Computed values

We ran DFT-r2SCAN on CoPd3 (space group I4/mmm) and found that its electronic DOS in a window of about ±0.4 eV centered on the Fermi energy is 0.962 states/eV per atom, its spin polarization around the Fermi energy is -46.75 % and its largest local magnetic moment (spin contribution) is 2.343 μ_B. When CoPd3 (phase not stated) is measured, the ordered moment is 1.92 μB (for Co, neutron diffraction).
When ordered MnAl0.5In0.5 (space group P4/mmm) is calculated with PBEsol+SOC, the electronic DOS in a window of about ±0.4 eV centered on the Fermi energy is 0.613 states/eV per atom, the largest local magnetic moment (spin contribution) is 2.576 μ_B and the maximum absolute m_orb over all atomic sites is 0.021 μ_B.
When CsLaS2 (cesium lanthanum sulfide) (space group R-3m) is calculated with DFT-PBEsol, the cell volume per atom is 32 Å3/atom.
When WCrNi (space group Imma) is calculated with DFT-r2SCAN, the calculated VBM–CBM gap is 0.0 eV.
We ran DFT-PBEsol on ordered Pd3Se0.5S0.5 (space group C2/m) ((2,2) superlattice) and found that its ΔE_f is -0.2 eV per atom.
When HfIn3 (space group I4/mmm) is calculated with DFT-r2SCAN, the ρ is 9.860 g/cm^3, the average distance from each atom to its closest neighbor is 3.049 Å, the unit-cell edge length a is 4.312 Å, the c lattice constant is 18.95 Å and the average distance from Hf to its 12 nearest neighbors is 3.152 Å.
When Si2Ge2N4SO (space group Cm) ((2,2) superlattice) is calculated with DFT-PBEsol, the calculated VBM–CBM gap is 3.2 eV.
When MgYCuAs2 (magnesium yttrium copper arsenide) (space group P3m1) is calculated with DFT-PBEsol, the ΔE_f is -0.8 eV per atom.